Calculated properties

## a-GaZnO (Ga:Zn = 1:1), Ga atom (neighbours O at 1.80, 1.82, 1.83 and 1.88 Å; nearest metal Ga at 2.90 Å; 2.25 Å from the defect) at interstitial H (charge +1; as a hydroxyl; nearest metals Ga at 2.2 Å, Zn at 2.4 Å, Zn at 2.5 Å, Zn at 2.6 Å and Ga at 2.7 Å)
LAK ΔSCF on r²SCAN geometries results
remark: not checked against measurements; a learned potential made the glass; without the cell's charged background, about 0.2 eV higher per unit of positive charge
Ga 2p XPS binding energy shift vs. the mean over Ga atoms in the defect-free film: 0.73 eV

## amorphous Ga-Zn oxide (Ga:Zn = 2:1), Ga atom (with a share of the trapped electrons; neighbours O at 1.88, 1.90 and 1.95 Å; nearest metal Ga at 2.40 Å; 2.98 Å from the defect) at an O vacancy holding one H (charge -1; as H on metal; the missing O was bonded to 3 Ga; nearest metals Ga at 1.9 Å, Ga at 1.9 Å, Ga at 2.3 Å, Zn at 3.2 Å and Ga at 3.3 Å)
HSE06 ΔSCF on r²SCAN geometries results
remark: not checked against measurements; a learned potential made the glass; metals trap two of the electrons, and in HSE06 such forms are almost never as stable as charge +1; without the cell's charged background, about 0.2 eV higher per unit of positive charge
Ga 2p XPS binding energy shift vs. the mean over Ga atoms in the defect-free film: -0.61 eV

## zinc-blende GaAs (F-43m), interstitial Ga, charge +1, atom: Ga with 4 As at 2.41 to 2.55 Å and 1 Ga at 2.64 Å, bonded to the defect's own Ga
PBEsol ΔSCF on r²SCAN geometries results
remark: such values missed their lab check, which had only other elements; one k-point can split like atoms by about 0.3 eV
Ga 2p core-level binding energy shift from the defect-free crystal: 0.32 eV

## non-crystalline In–Ga–Zn oxide with [In]:[Ga]:[Zn] = 1:3:2, Ga atom (neighbours O at 1.80, 1.82, 1.86 and 2.00 Å; nearest metal Ga at 3.02 Å; 2.46 Å from the defect) at interstitial H (charge +1; as a hydroxyl; nearest metals Ga at 2.5 Å, Ga at 2.6 Å, In at 2.9 Å, In at 3.3 Å and Zn at 3.5 Å)
HSE06 ΔSCF on r²SCAN geometries results
remark: not checked against measurements; a learned potential made the glass; without the cell's charged background, about 0.2 eV higher per unit of positive charge
Ga 2p XPS binding energy shift vs. the mean over Ga atoms in the defect-free film: 0.62 eV

## Al2O3/cation-terminated In0.5Ga0.5As(001), Ga atom (bonded to 3 As at 2.37 to 2.42 Å; 3.3 Å from the defect's centre; 3.9 Å into the In0.5Ga0.5As from the interface) at an As vacancy (charge +3; 1.9 Å into the In0.5Ga0.5As from the interface) in a stack
HSE06 ΔSCF results
remark: atoms' shifts narrowly missed their lab check; one small model of the interface; the alloy is an ordered stand-in; includes a wider rearrangement of the stack; a bond of the stack has broken
Ga 2p XPS peak shift towards higher binding energy from the mean peak position inside defect-free In0.5Ga0.5As: 0.97 eV

## non-crystalline In–Ga–Zn oxide with [In]:[Ga]:[Zn] = 2:3:1, Ga atom (with a share of the trapped electrons; neighbours O at 1.89, 1.93 and 1.98 Å; nearest metal Ga at 2.59 Å; 1.46 Å from the defect) at an O vacancy (charge 0; the missing O was bonded to 1 In and 2 Ga; nearest metals Ga at 1.5 Å, Ga at 1.5 Å, In at 2.3 Å, Ga at 2.7 Å and Ga at 3.5 Å)
LAK ΔSCF on r²SCAN geometries results
remark: not checked against measurements; a learned potential made the glass
Ga 2p XPS binding energy shift vs. the mean over Ga atoms in the defect-free film: -0.08 eV

## amorphous phase of InGaZnO4 (270 K/ps quench), Ga atom (with a share of the trapped electrons; neighbours O at 1.85, 1.98, 2.02 and 2.20 Å; nearest metal In at 2.74 Å; 1.72 Å from the defect) at an O vacancy (charge 0; the missing O was bonded to 1 In, 2 Ga and 1 Zn; nearest metals In at 1.2 Å, Ga at 1.7 Å, Ga at 2.3 Å, Zn at 2.6 Å and In at 3.6 Å)
LAK ΔSCF on r²SCAN geometries results
remark: not checked against measurements; a learned potential made the glass
Ga 2p XPS binding energy shift vs. the mean over Ga atoms in the defect-free film: -0.40 eV

## amorphous In-Ga-Zn oxide (In:Ga:Zn = 1:2:1), Ga atom (with a share of the trapped electrons; neighbours O at 1.89, 1.91 and 2.00 Å; nearest metal In at 2.76 Å; 1.65 Å from the defect) at an O vacancy (charge 0; the missing O was bonded to 1 In, 2 Ga and 1 Zn; nearest metals Ga at 1.6 Å, In at 1.7 Å, Ga at 2.5 Å, Zn at 2.6 Å and In at 3.8 Å)
LAK ΔSCF on r²SCAN geometries results
remark: not checked against measurements; a learned potential made the glass
Ga 2p XPS binding energy shift vs. the mean over Ga atoms in the defect-free film: -0.81 eV

## wurtzite GaN (P63mc), interstitial F next to interstitial H, charge 0, atom: Ga with 3 N at 1.91 to 1.93 Å and 1 F at 1.94 Å, 1.9 Å from the defect
PBEsol ΔSCF on r²SCAN geometries results
remark: such values missed their lab check, which had only other elements
Ga 2p core-level binding energy shift from the defect-free crystal: 0.57 eV

## non-crystalline In–Ga–Zn oxide with [In]:[Ga]:[Zn] = 4:2:3, Ga atom (neighbours O at 1.82, 1.84 and 1.96 Å; H at 1.59 Å; nearest metal In at 3.20 Å; 1.59 Å from the defect) at an O vacancy holding two H (charge +2; as one H on metal and a hydroxyl; the missing O was bonded to 2 In and 2 Ga; nearest metals Ga at 1.8 Å, Ga at 2.2 Å, In at 2.4 Å, In at 2.5 Å and Zn at 3.5 Å)
r²SCAN ΔSCF results
remark: not checked against measurements; a learned potential made the glass; without the cell's charged background, about 0.2 eV higher per unit of positive charge
Ga 2p XPS binding energy shift vs. the mean over Ga atoms in the defect-free film: 0.59 eV

## GaN with SiO2 films on its polar faces, Ga atom (bonded to 1 H at 1.54 Å and 3 O at 1.81 to 1.87 Å; bonded to the added H; 2.8 Å into the amorphous SiO2 from the interface at the N face (000-1) of GaN) at interstitial H (charge -1; 4.0 Å into the amorphous SiO2 from the interface at the N face (000-1) of GaN) in a stack
PBEsol ΔSCF on HSE06 geometries results
remark: atoms' shifts narrowly missed their lab check; one small model of the interface; atoms move off their sites
XPS binding-energy shift of Ga 2p from the same atom's defect-free value: -0.94 eV
initial-state Ga 2p binding energy shift relative to the same atom in the defect-free structure: -1.09 eV
Ga 2p chemical shift due to final-state effects, relative to the same atom in the defect-free system: 0.15 eV

## GaN(0001)–HfO2 interface structure, Ga atom (bonded to 4 N at 1.94 to 1.95 Å; 6.1 Å into the GaN from the interface at the Ga face (0001) of GaN) in a stack
HSE06 ΔSCF results
remark: atoms' shifts narrowly missed their lab check; one small model of the interface
Ga 2p binding energy shift relative to the average inside the GaN layer: 0.00 eV

## β-Ga2O3(-201) capped with amorphous Al2O3, Ga atom (bonded to 6 O at 1.91 to 2.22 Å; 0.1 Å into the β-Ga2O3 from the interface) in a stack
PBEsol ΔSCF on HSE06 geometries results
remark: atoms' shifts narrowly missed their lab check; one small model of the interface; the glass has partly ordered
Ga 2p core-level shift relative to the mean binding energy inside the β-Ga2O3: -0.29 eV
initial-state part of the Ga 2p shift (relative to the mean line inside the β-Ga2O3): -0.35 eV
final-state (screening) part of the Ga 2p shift (relative to the mean line inside the β-Ga2O3): 0.06 eV

## monoclinic Ga2O3, Al_Ga-Ga_i, charge +1, on the Ga site with 4 O at 1.84 to 1.87 Å, atom: Ga with 4 O at 1.95 to 2.05 Å, 1 Ga at 2.26 Å and 1 Al at 2.60 Å, part of the defect
HSE06 ΔSCF on r²SCAN geometries results
remark: such values missed their lab check, which had only other elements
ΔE_B(Ga 2p) relative to the perfect-crystal Ga site average: -0.40 eV

## amorphous In-Ga oxide (In:Ga = 3:1), nearest metal to an H on metal at an O vacancy holding one H (charge +1)
HSE06 ΔSCF on r²SCAN geometries results
remark: not checked against measurements; a learned potential made the glass; without the cell's charged background, about 0.2 eV higher per unit of positive charge
mean Ga 2p core-level binding-energy shift over 7 Ga sites (relative to the Ga mean in the defect-free film): 0.24 eV
lower end of the range of Ga 2p binding-energy shifts ΔE_b at 7 Ga sites (zero at the Ga mean of the film without defects): -0.08 eV
Ga 2p chemical shift with respect to the average Ga 2p binding energy in the defect-free film, highest of 7 sites where that atom is gallium: 0.48 eV

## a-InGaO (In:Ga = 1:1), Ga atom (neighbours O at 1.85, 1.91, 1.93, 1.95 and 1.96 Å; nearest metal Ga at 2.94 Å; 2.54 Å from the defect) at interstitial H (charge +1; as a hydroxyl; nearest metals Ga at 2.5 Å, Ga at 2.6 Å, In at 2.7 Å, In at 3.0 Å and In at 3.0 Å)
LAK ΔSCF on r²SCAN geometries results
remark: not checked against measurements; a learned potential made the glass; without the cell's charged background, about 0.2 eV higher per unit of positive charge
Ga 2p XPS binding energy shift vs. the mean over Ga atoms in the defect-free film: -0.19 eV